{"compound": "m-HfO2", "system": "(W_Hf–Sc_Hf) defect complex, charge 0, spin 1/2, about C1 symmetry, nucleus: O with 1 W at 1.98 Å, 1 Hf at 2.06 Å and 1 Sc at 2.09 Å, 1.98 Å from the atom with the most spin", "method": "HSE06", "smallest-magnitude principal value of the ¹⁷O hyperfine tensor [MHz]": 4.84, "¹⁷O A-tensor eigenvalue of intermediate magnitude [MHz]": 6.24, "largest-magnitude principal value of the ¹⁷O hyperfine tensor [MHz]": -8.71, "core spin-polarisation contribution to A_iso(¹⁷O) [MHz]": 1.53}
{"compound": "amorphous SiCN:H with a hydrogen content of 21 at.% (simulation cell Si46N32C26H28)", "system": "reaction Si-C + H2 → Si-H + H-C of one molecule with one Si-C bond, at the bond with the lowest transition state found", "method": "r2SCAN+rVV10", "remark": "barely checked against measurements; the glass is a bond-switching model; this glass's gap and easiest reactions may be those of defects; probably about 0.2 eV too low, to judge by coupled cluster on molecules", "energy barrier relative to the most stable pre-reaction complex at the bond [eV]": 1.32}
{"compound": "amorphous oxide of In and Zn in the atomic ratio 1:5", "system": "Zn atom (bonded to 4 O; 3.15 Å from the defect) at interstitial H (charge -1; as H on metal; nearest metals Zn at 1.6 Å, In at 1.9 Å, Zn at 2.2 Å, Zn at 3.1 Å and In at 3.2 Å)", "method": "HSE06 on r2SCAN geometries", "remark": "such values missed their lab check; a learned potential made the glass; usually not the lowest form at this charge; includes a lasting rearrangement of the glass", "nuclear quadrupole coupling constant C_Q of ⁶⁷Zn [MHz]": -12.2}
{"compound": "hydroxylated monoclinic ZrO2(-111), with 4.5 bridging OH per nm²", "system": "surface Zr atom (bonded to 6 O, and to C of the adsorbate; 1.2 Å below the adsorbate-free surface's top heavy atom) beside the adsorbed product of the step O-Zr(NMe2)3* → O-Zr(NMe2)(NMeCH2)* + HNMe2 (earlier: Zr(NMe2)4 binds at O-H and loses NMe2 as HNMe2), coverage 0.75 per nm²", "method": "r2SCAN+rVV10", "remark": "the product may have lower forms", "d_min(Zr–O) [Å]": 2.08, "Zr-O bond length (max) [Å]": 2.24, "length of the Zr-C bond to the adsorbed species [Å]": 2.55}
{"compound": "unmodified tungsten (110)", "system": "ordered monolayer of the thiol C7H8S (R-SH → RS* + ½ H2, R = benzyl), 4.04 molecules per nm², 2 per cell", "method": "BEEF-vdW on rev-vdW-DF2 geometries", "remark": "not checked against measurements", "monolayer formation energy per molecule from the uncoated substrate and the vapor (negative values favorable) [eV]": -2.07}
{"compound": "Ge", "system": "(Si_Ge–N_Ge) defect complex, at the measured lattice, charge -1, Cs symmetry, local vibrational mode: the 5th highest of 5, an asymmetric Ge-Si-Ge stretch", "method": "r2SCAN", "²⁸Si→³⁰Si isotope shift of the harmonic frequency for the defect's Si atom [1/cm]": -8.2, "Δω_harm (¹⁴N → ¹⁵N at the defect N) [1/cm]": -0.6}
{"compound": "reaction MoCp2* → Mo(cyclo[CCHCHCHCH])(Cp)* + H* on Mo/Si-terminated tetragonal MoSi2(110)", "method": "optB88-vdW//rev-vdW-DF2", "remark": "the same calculation in rev-vdW-DF2 missed its lab check", "transition-state energy relative to the adsorbed reactant [eV]": 0.41}
{"compound": "a-In–Ga–Zn–O with cation ratio In:Ga:Zn = 1:3:6", "system": "O atom (bonded to 4 Zn; 3.85 Å from the defect) at interstitial H (charge +1; as a hydroxyl; nearest metals Zn at 2.3 Å, Ga at 2.5 Å, Ga at 2.6 Å, Zn at 2.7 Å and Ga at 3.1 Å)", "method": "LAK on r2SCAN geometries", "remark": "such values missed their lab check; a learned potential made the glass", "electric quadrupole coupling constant C_Q of the O-17 nucleus [MHz]": -1.05}
{"compound": "zircon (ZrSiO4)", "system": "(N_O–La_Zr) defect complex, charge 0, spin 1, about Cs symmetry, nucleus: O with 1 Si at 1.63 Å and 2 Zr at 2.15 to 2.30 Å, 2.59 Å from the atom with the most spin, mean of 2 alike", "method": "HSE06", "remark": "the ground state is unsure", "PAW-sphere p spin population of the atom [electrons]": 0.058}
{"compound": "dissociation of SiHF2* into SiHF* and F* on the Si-terminated HfSi(210) surface (lattice parameters b < c < a)", "method": "harmonic transition-state theory on RPBE//rev-vdW-DF2", "log10 of the forward rate constant in s⁻¹ at 200 °C": 9.7, "log10 of the forward rate constant in s⁻¹ at 300 °C": 10.2, "log10 of the forward rate constant in s⁻¹ at 400 °C": 10.6, "log₁₀(k_−1/s⁻¹), reverse step, per site with θ = 1 for each reacting adsorbate, T = 300 °C": 7.8}
{"compound": "elementary step SiH3Cl* → SiH3* + Cl* on the Cp-precovered (4.0 per nm²) Si-terminated CoSi2(111) surface", "system": "1.49 nm² cell", "method": "harmonic transition-state theory on optB88-vdW//rev-vdW-DF2", "remark": "the same calculation in rev-vdW-DF2 missed its lab check on clean surfaces' barriers; the layer has a lower arrangement that the search missed; a structure isn't fully relaxed; a lower path, on which other bonds change too, may exist; the barrier may be too low, as DFT didn't follow the whole path", "log10 of the forward rate constant in s⁻¹ at 200 °C": -4.0, "log10 of the forward rate constant in s⁻¹ at 300 °C": -0.9, "log10 of the forward rate constant in s⁻¹ at 400 °C": 1.2, "log₁₀ of the reaction probability per gas-surface collision at 300 °C, without blocking by the layer": -12.4}
{"compound": "a shorted capacitor of polar (Pca21) HfO2 (001) between Mo(110) electrodes", "system": "10 cation planes thick, bcc Mo strained to fit the film, abrupt single-domain model, polarization counted from cubic fluorite", "method": "r2SCAN+rVV10", "remark": "the same calculation in HSE06 missed its lab check", "electron Schottky barrier height with polarization pointing away from the interface [eV]": 1.92, "electron barrier Φe at the interface with positive bound polarization charge [eV]": 2.37, "φBp at the interface where P points from the electrode into the film [eV]": 3.05, "hole barrier height for polarization directed toward the interface [eV]": 2.60}